Calculated properties

When Te-site Br (Br_{Te}) in Hf5Te4 (space group I4/m, tetragonal) (on 1 of 12 sublattice sites) is calculated with DFT-r2SCAN, the cell parameter a is 10.72 angstrom, the cell length c is 3.750 angstrom, the average bond length at the dopant site (6 nearest neighbors) is 2.888 angstrom and the ΔV/V (per-atom volumes) is -0.983 %.
We ran DFT-r2SCAN on LiAuP2 (space group Cc, monoclinic) and found that its cell parameter a is 6.394 angstrom, its unit-cell parameter b is 9.738 angstrom and its cell length c is 5.435 angstrom.
When Ag-site Cu (Cu_{Ag}) in Y2Pd5Ag (space group I4/mmm, tetragonal) (on 1 of 4 sublattice sites) is calculated with DFT-r2SCAN, the cell parameter a is 5.873 angstrom, the cell length c is 8.023 angstrom, the average bond length at the dopant site (12 nearest neighbors) is 2.865 angstrom and the ΔV/V (per-atom volumes) is -0.840 %.
When Nb-site Ga (Ga_{Nb}) (site 3 of 3) in BaNb7O9 (space group P4/mmm, tetragonal) (on 1 of 14 sublattice sites) is calculated with DFT-r2SCAN, the cell parameter a is 4.196 angstrom, the cell length c is 12.46 angstrom, the average bond length at the dopant site (4 nearest neighbors) is 2.242 angstrom and the ΔV/V (per-atom volumes) is -0.199 %.
We ran DFT-r2SCAN on MgHg6Te7 (space group Cm) and found that its cell parameter a is 8.045 angstrom, its unit-cell parameter b is 4.645 angstrom and its cell length c is 26.56 angstrom.
We ran DFT-r2SCAN on Ga substituting for Al (site 1 of 2) in MgFeRh4Al2 (space group P4/mmm) (1 in 8) and found that its cell parameter a is 4.244 angstrom, its cell length c is 6.006 angstrom, its average bond length at the dopant site (8 nearest neighbors) is 2.583 angstrom and its ΔV/V (per-atom volumes) is 0.114 %.
We ran DFT-r2SCAN on Mn2TiCrTe6 (space group R3, rhombohedral) and found that its cell parameter a is 7.024 angstrom and its cell length c is 18.35 angstrom.
We ran DFT-r2SCAN on O-site N (N_{O}) in Sr2ZrMnO6 (space group Fm-3m, cubic) (on 1 of 24 sublattice sites) (remark: not the ground state) and found that its cell parameter a is 7.923 angstrom, its average bond length at the dopant site (2 nearest neighbors) is 1.960 angstrom and its ΔV/V (per-atom volumes) is 0.380 %.
We ran DFT-r2SCAN on Nb-site vanadium in TaNbC (space group P3m1, trigonal) (25% V-doped) and found that its cell parameter a is 3.096 angstrom, its cell length c is 4.919 angstrom, its average bond length at the dopant site (3 nearest neighbors) is 2.095 angstrom and its ΔV/V (per-atom volumes) is -2.638 %.
We ran DFT-r2SCAN on Ga-site Ge (Ge_{Ga}) (next to 1 In, 2 S and 1 Se) in a sheet of In3Ga3SSe5 (on 1 of 9 sublattice sites) and found that its cell parameter a is 3.910 angstrom, its unit-cell parameter b is 20.09 angstrom, its thickness between the outermost atoms is 5.462 angstrom, its average bond length at the dopant site (4 nearest neighbors) is 2.534 angstrom and its ΔA_atom/A_atom is 0.874 %.
We ran DFT-r2SCAN on Sn-site As (As_{Sn}) in La5Sn2O12 (space group C2/m, monoclinic) (on 1 of 4 sublattice sites) and found that its cell parameter a is 13.03 angstrom, its unit-cell parameter b is 6.149 angstrom, its cell length c is 7.748 angstrom, its average bond length at the dopant site (6 nearest neighbors) is 1.861 angstrom and its ΔV/V (per-atom volumes) is -1.692 %.
We ran DFT-HSE06 on Y-site Ti (Ti_{Y}) in Y3ScO6 (space group R-3, rhombohedral) (on 1 of 12 sublattice sites) and found that its cell parameter a is 9.366 angstrom, its cell length c is 10.89 angstrom, its average bond length at the dopant site (6 nearest neighbors) is 2.153 angstrom and its ΔV/V (per-atom volumes) is -1.703 %.